{"formula": "Cl ligand transfer (C5H5)TiCl3(a) + AlCl2(a) → (C5H5)TiCl2(a) + AlCl3(a) on the γ-TiAl(110) facet terminated by aluminum", "xc": "harmonic transition-state theory on RPBE//rev-vdW-DF2", "remark": "may include the slab's own magnetism; the program warned about an electronic state; the saddle is only one stage's, and another may be higher; a lower minimum lies just before the saddle; DFT didn't follow the whole path", "log10 k_fwd (s⁻¹ per site, unit coverages) at 200 °C": 8.7, "log10 k_fwd (s⁻¹ per site, unit coverages) at 300 °C": 9.3, "log10 k_fwd (s⁻¹ per site, unit coverages) at 400 °C": 9.7}